Computed values

Formula	Symmetry	Functional	Result
BaAg2GeF8	P2/m	r2SCAN shifted to the HSE06 gap	RI (long-wavelength limit) 1.55; high-frequency dielectric constant 2.40; refractive index n (λ = 589 nm) 1.56; Δn (long-wavelength limit) 0.020; birefringence value (Δn) at λ = 589 nm 0.020; Abbe number 64
Ba2Ag2SeSF2	P4mm	r2SCAN shifted to the HSE06 gap	RI (long-wavelength limit) 2.24; high-frequency dielectric constant 5.01; refractive index n (λ = 589 nm) 2.38; Δn (long-wavelength limit) 0.038; birefringence value (Δn) at λ = 589 nm 0.080; threshold energy for direct absorption of 1 per micrometer 2.41 eV
NaGdP2S6	P-1	r2SCAN shifted to the HSE06 gap	RI (long-wavelength limit) 2.26; high-frequency dielectric constant 5.09; refractive index n (λ = 589 nm) 2.35; Δn (long-wavelength limit) 0.193; birefringence value (Δn) at λ = 589 nm 0.214; Abbe number 19
AlCrO2Cl2	Pmm2	r2SCAN+U+rVV10 shifted to the HSE06 gap	RI (long-wavelength limit) 1.88; high-frequency dielectric constant 3.55; refractive index n (λ = 589 nm) 1.92; Δn (long-wavelength limit) 0.097; birefringence value (Δn) at λ = 589 nm 0.092; Abbe number 31
Rb3Np3ZrSe8	R-3m	r2SCAN+rVV10 shifted to the HSE06 gap	RI (long-wavelength limit) 2.50; high-frequency dielectric constant 6.24; refractive index n (λ = 589 nm) 2.17; Δn (long-wavelength limit) 0.462; birefringence value (Δn) at λ = 589 nm 0.151; threshold energy for direct absorption of 1 per micrometer 1.54 eV
K2UCl6	P-1	r2SCAN+U shifted to the HSE06 gap	RI (long-wavelength limit) 1.65; high-frequency dielectric constant 2.72; refractive index n (λ = 589 nm) 1.68; Δn (long-wavelength limit) 0.036; birefringence value (Δn) at λ = 589 nm 0.039; Abbe number 35
RbEuP4O12	P2_1/c	r2SCAN shifted to the HSE06 gap	RI (long-wavelength limit) 1.58; high-frequency dielectric constant 2.49; refractive index n (λ = 589 nm) 1.59; Δn (long-wavelength limit) 0.024; birefringence value (Δn) at λ = 589 nm 0.029; Abbe number 51
BaMoO3(SeO3)	P21/c	r2SCAN shifted to the HSE06 gap	RI (long-wavelength limit) 2.02; high-frequency dielectric constant 4.07; refractive index n (λ = 589 nm) 2.07; Δn (long-wavelength limit) 0.187; birefringence value (Δn) at λ = 589 nm 0.208; Abbe number 27
Na2CdZn2O4	C2/m	r2SCAN shifted to the HSE06 gap	RI (long-wavelength limit) 1.87; high-frequency dielectric constant 3.51; refractive index n (λ = 589 nm) 1.95; Δn (long-wavelength limit) 0.135; birefringence value (Δn) at λ = 589 nm 0.137; threshold energy for direct absorption of 1 per micrometer 2.87 eV
RaCuScS3	Cmcm	r2SCAN shifted to the HSE06 gap	RI (long-wavelength limit) 2.53; high-frequency dielectric constant 6.38; refractive index n (λ = 589 nm) 2.75; Δn (long-wavelength limit) 0.152; birefringence value (Δn) at λ = 589 nm 0.210; threshold energy for direct absorption of 1 per micrometer 2.45 eV
NaZn(OH)3·3H2O	P-1	r2SCAN+rVV10 shifted to the HSE06 gap	RI (long-wavelength limit) 1.50; high-frequency dielectric constant 2.26; refractive index n (λ = 589 nm) 1.52; Δn (long-wavelength limit) 0.028; birefringence value (Δn) at λ = 589 nm 0.029; Abbe number 63
Rb2LiAlP2	Ibam	r2SCAN+rVV10 shifted to the HSE06 gap	RI (long-wavelength limit) 2.42; high-frequency dielectric constant 5.86; refractive index n (λ = 589 nm) 2.64; Δn (long-wavelength limit) 0.089; birefringence value (Δn) at λ = 589 nm 0.119; Abbe number 7.8